Simulation summary

[PBEsol+SOC] AmO₂ [Fm3̄m], (001) plane strained biaxially by +2.25%: magnetization M = 1.55 μB per atom
[DFT-PBEsol] ReIr₈ [I4/mmm]: theoretical VBM–CBM gap = 0.00 eV